Simulation summary

DFT (PBEsol) gives the point defect Ba_Sr in AlRuSr2O6 in Fm-3m (1/8 substitution) (remark: not the ground state) a substitutional energy of 0.29 eV.
r2SCAN+D3(BJ) gives the point defect I_Te in Cd2Mg2S3Te in R3m (1/4 substitution) (remark: doubtful: it includes the strain energy of another functional's geometry) a substitutional energy of 0.67 eV.